Simulation summary

- orthorhombic La2Te(103) slab (Pnma, No. 62): r2SCAN+rVV10 surface energy 0.72 J/m²
- Hf2ZrO (Cc), (001) surface: r²SCAN surface energy 2.00 J/m²